## Rh self-diffusion along the coincidence interface of Rh(111) with TiN(001), matched at 16:11 surface cells, rotated by 4.3°, TiN strained by 2.4% and -0.8%
PBEsol results
remark: the same calculation in r2SCAN missed its lab check; an idealized interface
Rh vacancy migration energy along [$\bar{1}$01]: 1.07 eV
Rh vacancy migration energy along [1$\bar{2}$1]: 1.07 eV
Rh self-interstitial E$_m$ ∥ [$\bar{1}$01]: 0.72 eV
Rh self-interstitial E$_m$ ∥ [1$\bar{2}$1]: 0.72 eV